a mean-field microkinetic model on optB88-vdW//rev-vdW-DF2 (worse than guessing on published processes) predicts that thermal-mode ALD Rh on Rh(111) (precursor: RhF6, co-reactant: H2O) (doses: 10 Pa for 2 s then 100 Pa for 10 s, with 5 s purges) (remark: this model missed its lab check; no growth of Rh, with solid RhO2 favoured; that may be false, as this functional puts deposition too far uphill) has a net Rh gain per ALD cycle at a substrate temperature of 100 °C of 0.00 atoms/nm², a net Rh gain per ALD cycle at a substrate temperature of 200 °C of 0.00 atoms/nm² and a net Rh gain per ALD cycle at a substrate temperature of 300 °C of 0.00 atoms/nm². harmonic transition-state theory on rev-vdW-DF2 predicts that the reaction Ir(MeCp)(chd)* → Ir(chd)* + (MeCp)* on Ir(111) precovered with 5.0 O per nm² (1.61 nm² cell, chd: 1,3-cyclohexadiene) (remark: this method missed its lab check on clean surfaces' barriers; the barrier may be too high, as the path starts above the reactants' lowest state; DFT didn't follow the whole path; may be too fast, as any rise to the separated fragments isn't counted) has a base-10 logarithm of the forward reaction rate constant in s⁻¹ at 200 °C of 5.0, a base-10 logarithm of the forward reaction rate constant in s⁻¹ at 300 °C of 6.5 and a base-10 logarithm of the forward reaction rate constant in s⁻¹ at 400 °C of 7.6.